{"formula": "NaLiZnSe2(110) surface", "sg": "No. 12", "case": "t_film = 11.4 Å", "xc": "PBEsol", "VBM depth below vacuum [eV]": 5.07}